compound; space group; system; theory; result; lab value
tetragonal MgHg2; I4/mmm; -; r2SCAN; net magnetization 0.00 μB/atom; -
hexagonal MoSi2; P6_222; temperature: 300; Boltzmann equation in PET-MAD, on a structure that the potential relaxed and DFT didn't; "average lattice thermal conductivity at room temperature from the Boltzmann transport equation with a machine-learned potential 16.23 W/mK; lattice thermal conductivity (LTC) along the highest-LTC direction, MLFF-based BTE, 300 K 17.29 W/mK; smallest principal value of the MLIP-based BTE lattice thermal conductivity tensor at room temperature 14.12 W/mK; max-to-min anisotropy ratio of the phonon thermal conductivity at room temperature from BTE calculations with a machine-learned force field 1.22; MLIP-BTE average κ_lat at room temperature with no isotope scattering 17.99 W/mK; average phonon linewidth-to-frequency ratio at room temperature from the Boltzmann transport equation with a machine-learned interatomic potential 0.41 %"; MoSi2 (I4/mmm): thermal conductivity 50.2 W/(m K) (298 K)
Ag3Au3Ta2Te8; R3m; temperature: 300; Boltzmann equation in PET-MAD, on a structure that the potential relaxed and DFT didn't; "average lattice thermal conductivity at room temperature from the Boltzmann transport equation with a machine-learned potential 0.66 W/mK; lattice thermal conductivity (LTC) along the highest-LTC direction, MLFF-based BTE, 300 K 0.69 W/mK; smallest principal value of the MLIP-based BTE lattice thermal conductivity tensor at room temperature 0.65 W/mK; max-to-min anisotropy ratio of the phonon thermal conductivity at room temperature from BTE calculations with a machine-learned force field 1.06; MLIP-BTE average κ_lat at room temperature with no isotope scattering 0.66 W/mK; average phonon linewidth-to-frequency ratio at room temperature from the Boltzmann transport equation with a machine-learned interatomic potential 4.43 %"; -
trirutile Bi2MgO6(100) surface; -; -; r2SCAN; surface energy σ 1.15 J m⁻²; -